TiZrCr2N4 [C2/m, No. 12], spiral magnetic structure, 120° turn angle by DFT-LDA -> density of states within about 0.4 eV of the Fermi level 0.724 states/eV per atom, largest spin moment on one atom 1.339 μB, energy relative to the parallel start 158.8 meV per Cr atom
Mn4WNb [P-3m1, No. 164] by HSE06 hybrid DFT -> density of states within about 0.4 eV of the Fermi level 0.813 states/eV per atom
copper germanium sulfide [Cm, No. 8], chemically ordered, Imm2 by DFT-LDA -> density of states within about 0.4 eV of the Fermi level 0.128 states/eV per atom
NbMoAs4 [P2/m], +0.75% shear strain between [010] and [001] by OFR2 -> density of states within about 0.4 eV of the Fermi level 0.362 states/eV per atom
Pt6HfGe6 [P6/mmm, No. 191], fixed HfCo6Ge6 cell by MS0 (remark: doubtful) -> density of states within about 0.4 eV of the Fermi level 0.395 states/eV per atom
MnRuZnGa [F-43m], spins parallel by BEEF-vdW -> density of states within about 0.4 eV of the Fermi level 0.490 states/eV per atom, spin polarisation near the Fermi level -30.82 %, largest spin moment on one atom 3.277 μB
In3Ca7O2 [Cmmm, No. 65] by mBEEF -> density of states within about 0.4 eV of the Fermi level 0.298 states/eV per atom
Cu3Mo13 [Amm2], +2.25% shear strain between [100] and [001] by optPBE-vdW -> density of states within about 0.4 eV of the Fermi level 0.826 states/eV per atom